Simulation summary

We ran PBEsol+SOC on Ir₈CoRu in P4/m (remark: doubtful: it includes the strain energy of another functional's geometry) and found that its energy of mixing ΔE_mix (reference states: Ir₄Co and Ir₄Ru, both in space group I4/m) is 4.303 meV per atom.